Simulation summary

At the LDA level, CuYCaTe3 (Cmcm, #63) shows a theoretical max. energy gap near EF of 0.464 eV and a theoretical HOMO-LUMO gap of 0.464 eV. At the r2SCAN+D3(BJ) level, a 2D sheet of HfSSe (C2/m, #12) (1 ML) shows an E_vac − E_CBM of 5.10 eV. According to r2SCAN, Cu2Si(10-10) surface (P-62m, #189) (slab thickness = 21.9 Å) has an electronic density of states near the Fermi level (within about 0.2 eV) of 0.253 states/eV per atom. According to r2SCAN, arsenic substituting for phosphorus (next to 3 Cu and 6 Mn) in Mn3Cu9La2P7 (P-6, #174) (sublattice concentration 1/14) (remark: not the ground state) has a unit-cell edge length a of 9.645 Å, a lattice constant c of 3.905 Å, an average nearest-neighbor distance at the 9-coordinate dopant site of 2.636 Å and a per-atom volume change ΔV/V0 of 0.739 %.